First-principles data

## α-quartz silica (P3$_2$21), potassium interstitial defect neighboring a germanium substitutional on silicon, charge state +1
DFT-r2SCAN results
Bader charge of Si (one atom 4.4 Å from the defect's centre): 3.26 e

## beta-silicon nitride, arsenic substitutional on nitrogen, N Wyckoff site 6h, neutral charge state, As displaced from the site on relaxation, defect density 1 × 10²⁰ cm⁻³
r2SCAN + T-matrix and Boltzmann transport results
remark: this method missed its lab check; this method makes the pure crystal's conductivity far too high
mean phonon-defect scattering rate from the force-constant change alone (2 THz): 0.47 ns⁻¹
mean phonon-defect scattering rate from the force-constant change alone (3 THz): 6.5 ns⁻¹
mean phonon-defect scattering rate from the force-constant change alone (4 THz): 11 ns⁻¹
mean phonon-defect scattering rate from the force-constant change alone (6 THz): 110 ns⁻¹
mean phonon-defect scattering rate from the force-constant change alone (8 THz): 130 ns⁻¹
mean phonon-defect scattering rate from the force-constant change alone (12 THz): 110 ns⁻¹

## gas-phase ion-pair formation e⁻ + SbPhCl2 → SbPhCl⁺ + Cl⁻ + e⁻
ωB97M-V//ωB97X-D3(BJ) results
remark: not checked against measurements
thermochemical threshold energy at 0 K: 7.22 eV

## am-InGaZnO$_4$, O atom (bonded to 2 Ga and 1 Zn; 2.89 Å from the defect) at interstitial H (charge -1; as H on metal; nearest metals Zn at 1.7 Å, Zn at 1.8 Å, In at 2.2 Å, Zn at 2.5 Å and In at 3.2 Å)
HSE06 on r2SCAN geometries results
remark: such values missed their lab check; a learned potential made the glass; usually not the lowest form at this charge
quadrupole coupling C_Q of ¹⁷O: 3.80 MHz

## gaseous CoCl3, name: cobalt trichloride
B2GP-PLYP-D3(BJ)//ωB97X-D3(BJ) results
remark: not checked against measurements
vertical ionization energy: 11.50 eV
adiabatic ionization energy (the cation is rearranged): 10.74 eV
vertical electron affinity: 4.14 eV
adiabatic electron affinity: 4.54 eV

## Ba-doped polar orthorhombic HfO$_2$ (Pca2₁) with Ba on 3.12% of cation sites and charge-compensating vacancies on 1.56% of O sites, (001) film, -1% biaxial strain, Hf$_{31}$BaO$_{63}$ SQS cell, homogeneous polarization switching via Pbcm with O crossing the cation planes
r2SCAN+rVV10 results
remark: this method missed its lab check; real films switch at far lower fields
intrinsic coercive field from the path's steepest slope (forward): 21.3 MV/cm
intrinsic coercive field from the path's steepest slope (backward): 19.5 MV/cm

## one Ge atom filling a single Al vacancy in the top atomic layer of the Al-terminated (100) facet of NiAl
rev-vdW-DF2 results
remark: this method missed its lab check on pure metals
segregation energy (from the like site 5.7 Å deep, negative if this site is favored): -0.99 eV

## a free-standing (001) film of 6 cation layers cut from monoclinic (P21/c) ZrO2, with 2 × (O replaced by NH) on each face per 27 Å² cell
LDA on r2SCAN+rVV10 geometries results
remark: not checked against measurements
surface energy (mean of both faces, relative to the crystal and free NH3 and H2O at 0 K): 2.93 J/m²
energy relative to the bulk monoclinic (P21/c) phase and free NH3 and H2O at 0 K: 818.3 meV per cation
energy change from the bare film (per O replaced by NH, taking up NH3 and giving off H2O, negative if favorable): 0.914 eV

## SiO2 on Si0.75Ge0.25(110) strained to Si, Si dangling bond (backed by three Si, a centre of the Pb family) near the interface, 0.7 Å into the Si0.75Ge0.25 from interface 2, total charge +1, reaction: Si-H + H in a bond of the channel → bare Si + H2
DFT-HSE06 results
remark: one path at one site in one model; the H2 is bound to the site; an end point may not be fully relaxed; this method missed its lab check
energy of the initial state relative to the neutral dangling bond alone, H2 in the gas and a hole at the valence edge of Si0.75Ge0.25: -0.16 eV
energy of the transition state relative to the neutral dangling bond alone, H2 in the gas and a hole at the valence edge of Si0.75Ge0.25: 0.72 eV
energy of the final state relative to the neutral dangling bond alone, H2 in the gas and a hole at the valence edge of Si0.75Ge0.25: 0.04 eV

## bare W(110), Mo(CO)6 adsorbed on a full inhibitor layer of (dimethylamino)trimethylsilane (bound by SiMe3(NMe2) → SiC5H14N* + ½ H2; 2.0 per nm²), 1.48 nm² cell
optB88-vdW//r2SCAN+rVV10 results
remark: not checked against measurements; it binds more strongly between the inhibitors
molecular adsorption energy (negative if bound): -0.61 eV

## α-alumina, vacancy on the aluminum sublattice neighboring a silicon substitutional on aluminum, charge +1, spin 3/2, about C3 symmetry, nucleus: O with 4 Al at 1.85 to 2.03 Å, 2.74 Å from the atom with the most spin, mean of 3 alike
r2SCAN on HSE06 geometries results
remark: the ground state is unsure
quadrupole coupling eQVzz/h of ¹⁷O: 1.69 MHz
net spin on the atom (in its Voronoi cell): 0.026 electrons

## bixbyite yttrium oxide, carbon substitutional on oxygen
r2SCAN with HSE06 band edges results
remark: an unsure finite-size correction; a charge may not be stable; the host's gap may be too narrow
transition level above valence band (+4/+3): 2.42 eV
transition level below conduction band (+4/+3): 3.23 eV